Calculated properties

| Formula | Symmetry | Functional | Result |
|---|---|---|---|
| Na2PrAsSe2S2 | P21, #4 | r²SCAN+rVV10 | atomic volume 24.3 Å3/atom |
| ZrBi3N | P2/m, #10 | r2SCAN | ΔEf -0.73 eV/atom |